Task: estimate the PBEsol at r2SCAN's lattice result for B on Si's site next to Te on Si's site in diamond cubic Si (Fd-3m) (charge 0, Cs but nearly C3v symmetry).
Answer: mean bond length d_B–Si from the defect B to its 3 nearest Si atoms (64-atom host supercell, 1×1×1 k-mesh) 2.066 angstrom